First-principles data

At the PBEsol level, the (11-20) surface plane of cobalt platinum telluride (Co2PtTe6) [#162] (10.0 Å slab) shows a surface energy γ of 0.81 J/m2. At the PBEsol level, the (010) surface plane of BiSO3F [#11] (3.5 Å slab) shows a surface energy γ of 0.33 J/m2. At the LDA level, the (100) surface of KPdH [Cmcm] (5.4 Å film) (remark: doubtful: it includes the strain energy of another functional's geometry) shows a surface energy γ of 0.31 J/m2. At the HSE12s level, the (11-20) surface of BaPdZn2 [R3m] (4.4 Å film) (remark: doubtful: it includes the strain energy of another functional's geometry) shows a surface energy γ of 0.65 J/m2. According to PET-MAD-S 1.6 (machine-learned potential), the (10-10) surface plane of Y-Cu-Al compound Y3CuAl5 [#189] (18.1 Å slab) has a surface energy γ of 1.44 J/m2. At the LDA level, the (001) surface plane of iridium nitride (IrN2) [#14] (9.3 Å slab) (remark: doubtful: it includes the strain energy of another functional's geometry) shows a surface energy γ of 1.80 J/m2. At the PBEsol level, the (10-10) surface of Co3Ni [P63/mmc] (8.5 Å film) shows a surface energy γ of 2.67 J/m2. At the r2SCAN level, the (010) surface plane of LuHOSe [#11] (5.8 Å slab) shows a surface energy γ of 0.77 J/m2. At the r2SCAN level, the (110) surface plane of Nb-W compound NbW [#38] (8.3 Å slab) shows a surface energy γ of 3.21 J/m2. At the SevenNet-0 (machine-learned potential) level, the (001) surface plane of zirconium tungsten germanide (ZrWGe) [#62] (12.4 Å slab) shows a surface energy γ of 1.93 J/m2. According to PET-OMAD-S (machine-learned potential), the (11-20) surface plane of Ca-Cu-Zn-Al compound CaCuZnAl [#160] (4.2 Å slab) has a surface energy γ of 1.04 J/m2. At the LDA level, the (110) surface plane of calcium yttrium sulfide (CaYS2) [#123] (5.5 Å slab) (remark: doubtful: it includes the strain energy of another functional's geometry) shows a surface energy γ of 0.76 J/m2.